Calculated properties

| Formula | Case | Theory | Remark | Result |
|---|---|---|---|---|
| a-InGaO (In:Ga = 2:1) | In atom (bonded to 6 O; 2.85 Å from the defect) at interstitial H (charge +1; as a hydroxyl; nearest metals In at 2.5 Å, Ga at 2.6 Å, In at 2.6 Å, Ga at 2.8 Å and In at 2.8 Å) | r2SCAN | such values missed their lab check, which had only other elements; a learned potential made the glass; the sign means little, as η is near 1 | ¹¹⁵In NMR quadrupolar coupling parameter C_Q -230 MHz; electric field gradient asymmetry parameter 0.99 |
| a-InZnO (In:Zn = 5:1) | In atom (bonded to 5 O; 3.52 Å from the defect) at interstitial H (charge +1; as a hydroxyl; nearest metals Zn at 2.4 Å, In at 2.6 Å, Zn at 2.7 Å, In at 2.7 Å and In at 2.8 Å) | r2SCAN | such values missed their lab check, which had only other elements; a learned potential made the glass | ¹¹⁵In NMR quadrupolar coupling parameter C_Q -176 MHz; electric field gradient asymmetry parameter 0.43 |
| amorphous 3:2:1 indium-gallium-zinc oxide | In atom (bonded to 6 O at 2.09 to 2.37 Å), pristine, quenched model 8 | LAK on r2SCAN geometries | such values missed their lab check, which had only other elements; a learned potential made the glass | ¹¹⁵In NMR quadrupolar coupling parameter C_Q -132 MHz |
| amorphous 10:1:1 indium-gallium-zinc oxide | In atom (bonded to 6 O; 3.64 Å from the defect) at interstitial H (charge +1; as a hydroxyl; nearest metals Ga at 2.4 Å, In at 2.6 Å, In at 2.8 Å, In at 2.9 Å and Zn at 3.2 Å) | LAK on r2SCAN geometries | such values missed their lab check, which had only other elements; a learned potential made the glass; includes a lasting rearrangement of the glass | ¹¹⁵In NMR quadrupolar coupling parameter C_Q -131 MHz |
| a-InGaO (In:Ga = 3:1) | In atom (bonded to 6 O; 3.92 Å from the defect) at an O vacancy (charge +2; the missing O was bonded to 2 In and 1 Ga; nearest metals Ga at 2.3 Å, In at 2.5 Å, In at 2.5 Å, Ga at 2.6 Å and In at 2.9 Å) | r2SCAN | such values missed their lab check, which had only other elements; a learned potential made the glass | ¹¹⁵In NMR quadrupolar coupling parameter C_Q -175 MHz; electric field gradient asymmetry parameter 0.59 |
| amorphous In-Ga-Zn oxide (In:Ga:Zn = 4:1:1) | In atom (neighbours O at 2.07, 2.11, 2.22, 2.22, 2.26 and 2.30 Å; nearest metal Ga at 3.06 Å; 2.69 Å from the defect) at interstitial H (charge +1; as a hydroxyl; nearest metals In at 2.4 Å, In at 2.6 Å, In at 2.7 Å, Ga at 2.8 Å and Ga at 2.8 Å) | LAK on r2SCAN geometries | such values missed their lab check, which had only other elements; a learned potential made the glass; includes a lasting rearrangement of the glass | ¹¹⁵In NMR quadrupolar coupling parameter C_Q 139 MHz; electric field gradient asymmetry parameter 0.81 |
| a-InZnO (In:Zn = 1:2) | In atom (bonded to 5 O; to 6 O without the defect; 3.16 Å from the defect) at interstitial H (charge -1; as a hydroxyl; nearest metals Zn at 2.5 Å, Zn at 2.6 Å, Zn at 2.7 Å, Zn at 2.8 Å and Zn at 2.9 Å) | HSE06 on r2SCAN geometries | such values missed their lab check, which had only other elements; a learned potential made the glass; it may ionize in a larger cell; metals trap two of the electrons, and in HSE06 such forms are almost never as stable as charge +1; includes a lasting rearrangement of the glass | ¹¹⁵In NMR quadrupolar coupling parameter C_Q -214 MHz |
| amorphous 1:4:1 indium-gallium-zinc oxide | In atom (bonded to 5 O; to 4 O without the defect; 2.05 Å from the defect) at an O vacancy holding one H (charge +1; as H on metal; the missing O was bonded to 1 In and 2 Ga; nearest metals Ga at 2.0 Å, In at 2.1 Å, Ga at 2.2 Å, Ga at 3.1 Å and In at 3.6 Å) | HSE06 on r2SCAN geometries | such values missed their lab check, which had only other elements; a learned potential made the glass | ¹¹⁵In NMR quadrupolar coupling parameter C_Q 105 MHz |
| amorphous InGaZnO4 of low density (4.75 g/cm³) | In atom (with a share of the trapped electrons; neighbours O at 2.14, 2.22 and 2.27 Å; nearest metal Ga at 3.00 Å; 1.71 Å from the defect) at an O vacancy holding one H (charge -1; as H on metal; the missing O was bonded to 2 In, 1 Ga and 1 Zn; nearest metals In at 1.7 Å, Ga at 2.0 Å, In at 2.4 Å, Zn at 2.7 Å and Zn at 3.4 Å) | r2SCAN | such values missed their lab check, which had only other elements; a learned potential made the glass; it may ionize in a larger cell; metals trap two of the electrons, and in HSE06 such forms are almost never as stable as charge +1; the sign means little, as η is near 1 | ¹¹⁵In NMR quadrupolar coupling parameter C_Q 310 MHz; electric field gradient asymmetry parameter 0.91 |
| amorphous In-Ga oxide (In:Ga = 1:1) | In atom (bonded to 5 O at 2.06 to 2.20 Å), defect-free, quenched sample 8 | LAK on r2SCAN geometries | such values missed their lab check, which had only other elements; a learned potential made the glass; the sign means little, as η is near 1 | ¹¹⁵In NMR quadrupolar coupling parameter C_Q -148 MHz |
| amorphous form of In₂O₃ | In atom (bonded to 5 O; 2.57 Å from the defect) at interstitial H (charge +1; as a hydroxyl; nearest metals In at 2.6 Å, In at 2.6 Å, In at 2.6 Å, In at 2.7 Å and In at 2.8 Å) | LAK on r2SCAN geometries | such values missed their lab check, which had only other elements; a learned potential made the glass | ¹¹⁵In NMR quadrupolar coupling parameter C_Q -133 MHz |
| a-InZnO (In:Zn = 1:1) | In atom (bonded to 5 O; to 4 O without the defect; 2.55 Å from the defect) at interstitial H (charge +1; as a hydroxyl; nearest metals In at 2.6 Å, Zn at 2.6 Å, In at 2.6 Å, In at 2.7 Å and In at 3.2 Å) | HSE06 on r2SCAN geometries | such values missed their lab check, which had only other elements; a learned potential made the glass | ¹¹⁵In NMR quadrupolar coupling parameter C_Q 231 MHz |
| amorphous In-Ga-Zn oxide (In:Ga:Zn = 3:1:1) | In atom (bonded to 5 O; 3.90 Å from the defect) at an O vacancy holding two H (charge 0; as two H on metals; the missing O was bonded to 2 In and 1 Ga; nearest metals In at 1.8 Å, Ga at 2.0 Å, In at 2.9 Å, Zn at 3.1 Å and In at 3.3 Å) | LAK on r2SCAN geometries | such values missed their lab check, which had only other elements; a learned potential made the glass; includes a lasting rearrangement of the glass | ¹¹⁵In NMR quadrupolar coupling parameter C_Q -256 MHz |
| a-InZnO (In:Zn = 2:1) | In atom (bonded to 6 O; 3.71 Å from the defect) at interstitial H (charge +1; as a hydroxyl; nearest metals Zn at 2.4 Å, In at 2.8 Å, In at 2.8 Å, In at 2.9 Å and In at 3.2 Å) | LAK on r2SCAN geometries | such values missed their lab check, which had only other elements; a learned potential made the glass | ¹¹⁵In NMR quadrupolar coupling parameter C_Q 200 MHz |
| amorphous 5:1:6 indium-gallium-zinc oxide | In atom (bonded to 5 O; 3.42 Å from the defect) at interstitial H (charge +1; as a hydroxyl; nearest metals In at 2.5 Å, In at 2.6 Å, In at 2.7 Å, Ga at 2.7 Å and Zn at 3.0 Å) | LAK on r2SCAN geometries | such values missed their lab check, which had only other elements; a learned potential made the glass | ¹¹⁵In NMR quadrupolar coupling parameter C_Q -136 MHz |
| amorphous 2:1:1 indium-gallium-zinc oxide | In atom (bonded to 6 O; 3.75 Å from the defect) at an O vacancy (charge +2; the missing O was bonded to 3 In and 1 Zn; nearest metals In at 2.2 Å, In at 2.4 Å, In at 2.4 Å, Zn at 2.9 Å and Ga at 3.5 Å) | r2SCAN | such values missed their lab check, which had only other elements; a learned potential made the glass; includes a lasting rearrangement of the glass | ¹¹⁵In NMR quadrupolar coupling parameter C_Q 83 MHz; electric field gradient asymmetry parameter 0.45 |